Calculated properties

amorphous InGaZnO4 of low density (4.75 g/cm³), O atom (bonded to 2 Ga and 1 Zn at 1.80 to 1.95 Å), defect-free, quenched sample 3
functional: r2SCAN with semicore states
remark: such values missed their lab check; a learned potential made the glass
¹⁷O quadrupolar coupling constant C_Q: 5.76 MHz

amorphous In-Ga-Zn oxide (In:Ga:Zn = 4:2:3), O atom (neighbours Zn at 1.94 Å (which has 5 O), In at 2.08 Å (6 O), In at 2.13 Å (4 O); 2.72 Å from the defect) at an O vacancy holding one H (charge -1; as H on metal; the missing O was bonded to 2 In and 2 Zn; nearest metals In at 2.1 Å, Zn at 2.2 Å, Zn at 2.3 Å, In at 2.4 Å and In at 2.8 Å)
functional: LAK on r2SCAN geometries
remark: such values missed their lab check; a learned potential made the glass; it may ionize in a larger cell; metals trap two of the electrons, and in HSE06 such forms are almost never as stable as charge +1
¹⁷O quadrupolar coupling constant C_Q: 4.08 MHz
electric-field-gradient (EFG) asymmetry η: 0.72

amorphous In-Zn mixed oxide with a molar In-to-Zn ratio of 1:1, O atom (bonded to 3 In and 1 Zn; 3.49 Å from the defect) at an O vacancy holding one H (charge -1; as H on metal; the missing O was bonded to 3 In and 1 Zn; nearest metals In at 1.7 Å, In at 2.3 Å, In at 2.5 Å, In at 2.5 Å and Zn at 3.5 Å)
functional: HSE06 on r2SCAN geometries
remark: such values missed their lab check; a learned potential made the glass; it may ionize in a larger cell; metals trap two of the electrons, and in HSE06 such forms are almost never as stable as charge +1
¹⁷O quadrupolar coupling constant C_Q: -2.70 MHz

amorphous multicomponent oxide with In, Ga and Zn cations in a mole ratio of 5:1:3, O atom (bonded to 1 In, 1 Ga and 2 Zn; 3.00 Å from the defect) at an O vacancy holding two H (charge +2; as one H on metal and a hydroxyl; the missing O was bonded to 2 In and 1 Zn; nearest metals In at 2.0 Å, In at 2.1 Å, Zn at 2.3 Å, In at 3.2 Å and Zn at 3.3 Å)
functional: LAK on r2SCAN geometries
remark: such values missed their lab check; a learned potential made the glass
¹⁷O quadrupolar coupling constant C_Q: -1.77 MHz

amorphous In-Ga-Zn oxide (In:Ga:Zn = 1:3:2), O atom (bonded to 2 Ga and 1 Zn at 1.84 to 1.91 Å), defect-free, quenched sample 3
functional: r2SCAN with semicore states
remark: such values missed their lab check; a learned potential made the glass
¹⁷O quadrupolar coupling constant C_Q: 5.69 MHz

amorphous In-Ga oxide (In:Ga = 1:5), O atom (bonded to 1 In and 2 Ga; 2.55 Å from the defect) at an O vacancy holding two H (charge +2; as one H on metal and a hydroxyl; the missing O was bonded to 1 In and 3 Ga; nearest metals Ga at 1.9 Å, Ga at 2.2 Å, Ga at 2.3 Å, In at 2.5 Å and Ga at 3.6 Å)
functional: r2SCAN
remark: such values missed their lab check; a learned potential made the glass
¹⁷O quadrupolar coupling constant C_Q: 5.32 MHz
electric-field-gradient (EFG) asymmetry η: 0.21

amorphous In-Ga mixed oxide with a molar In-to-Ga ratio of 2:1, O atom (bonded to 2 In and 1 Ga at 1.83 to 2.11 Å), defect-free, melt-quenched sample 1
functional: r2SCAN with semicore states
remark: such values missed their lab check; a learned potential made the glass
¹⁷O quadrupolar coupling constant C_Q: 5.38 MHz

non-crystalline In₂O₃, O atom (neighbours In at 2.16 Å (which has 5 O), In at 2.19 Å (5 O), In at 2.24 Å (5 O); 2.52 Å from the defect) at an O vacancy holding one H (charge -1; as H on metal; the missing O was bonded to 3 In; nearest metals In at 1.4 Å, In at 1.9 Å, In at 2.3 Å, In at 3.1 Å and In at 3.8 Å)
functional: LAK on r2SCAN geometries
remark: such values missed their lab check; a learned potential made the glass; metals trap two of the electrons, and in HSE06 such forms are almost never as stable as charge +1
¹⁷O quadrupolar coupling constant C_Q: 4.11 MHz
electric-field-gradient (EFG) asymmetry η: 0.57

amorphous In-Zn oxide (In:Zn = 1:5), O atom (bonded to 1 In and 2 Zn; 3.12 Å from the defect) at interstitial H (charge +1; as a hydroxyl; nearest metals Zn at 2.5 Å, Zn at 2.5 Å, Zn at 2.5 Å, Zn at 2.6 Å and Zn at 2.7 Å)
functional: LAK on r2SCAN geometries
remark: such values missed their lab check; a learned potential made the glass
¹⁷O quadrupolar coupling constant C_Q: 4.68 MHz

amorphous Ga-Zn mixed oxide with a molar Ga-to-Zn ratio of 1:2, O atom (bonded to 4 Zn; 2.68 Å from the defect) at an O vacancy holding two H (charge 0; as two H on metals; the missing O was bonded to 1 Ga and 3 Zn; nearest metals Zn at 1.6 Å, Ga at 1.9 Å, Zn at 1.9 Å, Zn at 3.0 Å and Zn at 3.2 Å)
functional: r2SCAN
remark: such values missed their lab check; a learned potential made the glass
¹⁷O quadrupolar coupling constant C_Q: 2.98 MHz
electric-field-gradient (EFG) asymmetry η: 0.77

amorphous multicomponent oxide with In, Ga and Zn cations in a mole ratio of 3:1:2, O atom (neighbours Ga at 1.91 Å (which has 4 O), In at 2.14 Å (5 O), In at 2.14 Å (5 O); 2.58 Å from the defect) at an O vacancy (charge +2; the missing O was bonded to 3 In; nearest metals In at 2.1 Å, In at 2.2 Å, In at 2.6 Å, In at 2.7 Å and Zn at 3.6 Å)
functional: LAK on r2SCAN geometries
remark: such values missed their lab check; a learned potential made the glass; the sign means little, as η is near 1
¹⁷O quadrupolar coupling constant C_Q: -4.47 MHz
electric-field-gradient (EFG) asymmetry η: 0.90

amorphous multicomponent oxide with In, Ga and Zn cations in a mole ratio of 1:1:2, O atom (bonded to 2 In and 1 Ga; 3.05 Å from the defect) at interstitial H (charge -1; as H on metal; nearest metals Ga at 1.7 Å, In at 1.9 Å, Zn at 2.7 Å, In at 3.1 Å and Zn at 3.2 Å)
functional: HSE06 on r2SCAN geometries
remark: such values missed their lab check; a learned potential made the glass; usually not the lowest form at this charge
¹⁷O quadrupolar coupling constant C_Q: 4.33 MHz

amorphous In-Zn mixed oxide with a molar In-to-Zn ratio of 2:1, O atom (bonded to 3 In; 2.57 Å from the defect) at interstitial H (charge -1; as H on metal; nearest metals Zn at 1.6 Å, Zn at 1.7 Å, In at 3.0 Å, Zn at 3.3 Å and In at 3.4 Å)
functional: LAK on r2SCAN geometries
remark: such values missed their lab check; a learned potential made the glass; usually not the lowest form at this charge
¹⁷O quadrupolar coupling constant C_Q: 3.77 MHz

amorphous multicomponent oxide with In, Ga and Zn cations in a mole ratio of 1:2:1, O atom (bonded to 1 In and 2 Ga; 3.36 Å from the defect) at an O vacancy (charge 0; the missing O was bonded to 3 Ga; nearest metals Ga at 1.5 Å, Ga at 1.7 Å, Ga at 2.6 Å, Ga at 3.4 Å and Zn at 3.4 Å)
functional: r2SCAN
remark: such values missed their lab check; a learned potential made the glass
¹⁷O quadrupolar coupling constant C_Q: 4.68 MHz
electric-field-gradient (EFG) asymmetry η: 0.11

amorphous In-Ga oxide (In:Ga = 3:1), O atom (bonded to 3 Ga; 3.38 Å from the defect) at interstitial H (charge +1; as a hydroxyl; nearest metals In at 2.4 Å, Ga at 2.6 Å, In at 2.7 Å, In at 2.9 Å and Ga at 3.2 Å)
functional: HSE06 on r2SCAN geometries
remark: such values missed their lab check; a learned potential made the glass
¹⁷O quadrupolar coupling constant C_Q: 3.44 MHz

amorphous Ga-Zn mixed oxide with a molar Ga-to-Zn ratio of 5:1, O atom (bonded to 2 Ga and 1 Zn; 2.78 Å from the defect) at interstitial H (charge -1; as H on metal; nearest metals Ga at 1.6 Å, Ga at 2.1 Å, Ga at 3.0 Å, Ga at 3.1 Å and Zn at 3.3 Å)
functional: LAK on r2SCAN geometries
remark: such values missed their lab check; a learned potential made the glass; usually not the lowest form at this charge; includes a lasting rearrangement of the glass
¹⁷O quadrupolar coupling constant C_Q: 4.80 MHz